DFT results

Compound; Space group; Case; Theory; Remark; Result
KB3S5; P1, triclinic; aluminum atom occupying a boron lattice site (site 2 of 3), 1 in every 12 substituted; HSE06; doubtful: it includes the strain energy of another functional's geometry; substitution energy E_sub -0.97 eV
GaAl4PAs4; Imm2, orthorhombic; (100)-oriented surface, 4.0 Å thick film; HSE06; -; "nearest-neighbor distance averaged over all atoms 2.355 Å; slab thickness between the outermost nuclei 2.577 Å; smallest interatomic separation 2.286 Å"
Sr2IrGaO6; C2/m, monoclinic; -; MACE-MPA-0 (machine-learned potential); -; volume 12.4 Å³/atom
Sc2InN; Cmcm; (001) surface, 6.7 Å film; HSE06; -; workfunction 3.29 eV
Sc3Rh2PdGa3; P-62m, hexagonal; (10-10)-oriented surface, 6.2 Å thick film; PET-OMat-S (machine-learned potential); -; surface energy 1.53 J/m2
Ca4Mg; I4/m; (110) surface, 20.3 Å film; HSE06; -; workfunction 2.93 eV
γ′-TiCo3; -; lithium atom occupying a cobalt lattice site, 1 in every 24 substituted; r²SCAN; doubtful; substitution energy E_sub 0.96 eV
Hf5ZrFe8In2; C2/m, monoclinic; -; r²SCAN; -; "mean nearest-neighbour (NN) distance of hafnium for a coordination number of 8 2.689 Å; mean nearest-neighbour (NN) distance of zirconium for a coordination number of 8 2.666 Å"
arsenopyrite-type iridium pernitride; -; (010)-oriented surface, 4.9 Å thick film; LDA; doubtful; workfunction 6.00 eV
Cu6Zn5Al; C2/m, monoclinic; -; r²SCAN; -; "a-axis length 4.154 Å; unit-cell parameter b 12.48 Å; unit-cell parameter c 5.789 Å"
Ga3AsSb2; Pmm2, orthorhombic; neutral arsenic-on-antimony antisite (site 3 of 3), 24 atoms per supercell, pure elements as reference; PBEsol; -; formation energy E_f -0.23 eV
ZrMn3In6; Pm; -; r²SCAN; -; net magnetization 1.15 μB/atom